First-principles data

| Compound | Space group | System | Method | Remark | Result |
|---|---|---|---|---|---|
| (0001)-oriented SiC surface | P63mc | top C atom of the C-terminated face of a 20.2 Å wurtzite slab with an Si-terminated back face, cut between layers spaced 1.90 Å, relaxed in a 1×1 supercell | r²SCAN | may depend on the slab's thickness | outward relaxation relative to the bulk-terminated position -0.16 Å; in-plane displacement from the bulk position 0.00 Å; q_Bader -2.22 e; minimum C-Si distance 1.826 Å; on-site magnetic moment m 0.43 μ_B |
| hafnium selenide (HfSe2) | P-3m1 | (10-10) face, 1T polytype, selenium-terminated on both sides, 16.2 Å slab relaxed in a 1×1 cell, cut across a 1.08 Å interplanar gap, for the outermost Se atom | r2SCAN+rVV10 | - | outward relaxation relative to the bulk-terminated position 0.24 Å; in-plane displacement from the bulk position 0.28 Å; q_Bader -0.96 e; minimum Se-Hf distance 2.549 Å |
| NiSi2 | - | open step along [11-2] on the (111) surface, fluorite structure, unreconstructed, terrace ending in a whole Si-Ni-Si layer, one layer high, from the vicinal (597) surface with terraces 13.3 Å wide, lowest-energy edge termination in PBEsol at midway chemical potentials, whose least coordinated atom is Si with 5 neighbours, stoichiometric, mean over the Si atoms with 6 neighbours within 2.80 Å | PBEsol | - | outward displacement from the bulk position normal to the vicinal surface -0.12 Å; average change from bulk in the lengths of bonds to neighboring atoms -2.0 % |
| hafnium oxide (HfO2) | Pca21 | (100) face, polar orthorhombic structure, axes b < c < a, 15.7 Å slab, relaxed in the 1×1 cell, cut between atomic planes 0.17 Å apart, with O outermost on both sides, for the O atom 1.80 Å below the outermost atom | r²SCAN | may depend on the slab's thickness; not fully relaxed | outward relaxation relative to the bulk-terminated position -0.03 Å; in-plane displacement from the bulk position 0.26 Å; q_Bader -1.30 e; minimum O-Hf distance 1.968 Å |
| TiAl intermetallic | P4/mmm | (110) face, L1₀ structure, 16.9 Å slab relaxed in the 1×1 cell, cleavage plane between atomic layers separated by 1.41 Å, one face Al-terminated and the other Ti-terminated, on the Ti-terminated face, the Al atom lying 1.28 Å below the outermost atom | r²SCAN | r2SCAN probably overstates the clean faces' magnetism | outward relaxation relative to the bulk-terminated position 0.00 Å; in-plane displacement from the bulk position 0.00 Å; q_Bader -0.85 e; minimum Al-Ti distance 2.783 Å; on-site magnetic moment m 0.03 μ_B |
| LiTaO3 | R3c | (01-12) surface, LiNbO3-type structure, 18.7 Å slab, relaxed in the 1×1 cell, cut between atomic planes 1.03 Å apart, with Li outermost on one side and O on the other, on the side cut with Li outermost, for the outermost Li atom | r²SCAN | may depend on the slab's thickness | outward relaxation relative to the bulk-terminated position -0.08 Å; in-plane displacement from the bulk position 0.40 Å; q_Bader 0.91 e; minimum Li-O distance 1.864 Å |
| cobalt silicide (CoSi2) | Fm-3m | (210) face, CaF2 prototype, 15.4 Å slab, (1×1) cell, relaxed, split where adjacent atomic planes are 0.59 Å apart, on the Co-terminated face (other face Si-terminated), the Si atom 1.20 Å below the topmost atom | r²SCAN | r2SCAN probably overstates the clean faces' magnetism | outward relaxation relative to the bulk-terminated position 0.09 Å; in-plane displacement from the bulk position 0.23 Å; q_Bader 0.53 e; minimum Si-Co distance 2.202 Å |
| Co | Fm-3m | open ledge with line direction [11-2] on the (111)-oriented surface, unreconstructed monolayer-high step modeled by a (243) vicinal slab with 7.3 Å terraces, site-averaged over Co having 9 neighbors within a radius of 2.94 Å | PBEsol | - | outward displacement from the bulk position normal to the vicinal surface -0.04 Å; average change from bulk in the lengths of bonds to neighboring atoms -1.0 %; centre of the occupied d band (ε_d − E_F) -2.10 eV; on-site magnetic moment m 1.71 μ_B |